crystal & symmetry & theory & remark & E$_f$ [eV per atom] \\
\hline
Co$_6$RhNi & #25 & r²SCAN & - & 0.0 \\
T-YNbO$_4$ & - & MACE-MPA-0+D3(BJ) (machine-learned potential) & - & -3.3 \\
HfSiGe$_2$O$_8$ & #12 & MACE-MPA-0 (machine-learned potential) & - & -2.4 \\
YHfIr$_2$ & #123 & SOGGA & - & -0.8 \\
AuI$_3$ & #14 & HSE06+D3(BJ) & doubtful: it includes the strain energy of another functional's geometry & -0.3 \\
AuZn$_5$ & #123 & HSE06 & doubtful: it includes the strain energy of another functional's geometry & 0.0 \\
PtCo$_4$Ni$_3$ & #156 & PBEsol & - & 0.1 \\
Be$_2$SnPbSb$_4$ & #82 & PET-OMAD-S (machine-learned potential) & - & 0.1 \\